DFT results

compound  symmetry  method  result
CoMn₂Ti₂S₈  C2/m, no. 12  DFT (r2SCAN)  cobalt site moment 1.54 μB; manganese site moment 3.50 μB; titanium site moment 0.12 μB
Co2Pt  C2/m  DFT (r2SCAN)  platinum site moment 0.36 μB
CuMnHfSe₄  Imma, no. 74  DFT (r2SCAN)  copper site moment -0.10 μB; manganese site moment 4.04 μB; hafnium site moment 0.04 μB
Ca₂LaRhO₆  P2₁/c, no. 14  DFT (r2SCAN)  rhodium site moment 0.97 μB